Simulation summary

HfTi₃N₄ (Pm-3m, #221) was studied in DFT-r2SCAN, where its net magnetization equals 0.00 Bohr magnetons per atom.
Within optB86b-vdW, Al₃PS₃ (Pmm2, #25) is found to have a net magnetization of 0.00 Bohr magnetons per atom.